Calculated properties

Compound & Symmetry & System & Functional & Energy relative to the unstrained cell [meV/atom] & Uniaxial stress, positive in tension [GPa] \\
\hline
Nb$_{2}$VNi & #40 & under uniaxial strain of +1.6% in the [010] direction, other dimensions fixed & PET-MAD-S 1.6 (machine-learned potential) & 3.091 & 3.946 \\